According to r2SCAN meta-GGA, C2CuSSc4 in P-6m2 has an elastic stiffness constant C11 of 217 GPa, an elastic stiffness constant C12 of 78.4 GPa, an elastic stiffness constant C13 of 60.5 GPa, an elastic stiffness constant C33 of 194 GPa and an elastic stiffness constant C44 of 37.3 GPa.

At the r2SCAN meta-GGA level, intermetallic ZrTi6Sn4 in R-3m shows a computed band gap with SOC of 0.00 eV.

According to r2SCAN meta-GGA, intermetallic Y2Pt6Ga in C2/m has a shear elastic modulus of 54.6 GPa, a tensile modulus of 148 GPa, a Poisson coefficient of 0.35, a density ρ of 14.5 g/cc, a K of 168 GPa and an A_U of 0.98.

According to r2SCAN meta-GGA, intermetallic YAuGa5 in P4/mmm has a wavelength of the reflectance dip of 670 nm and a reflectance at the dip minimum of 61 %.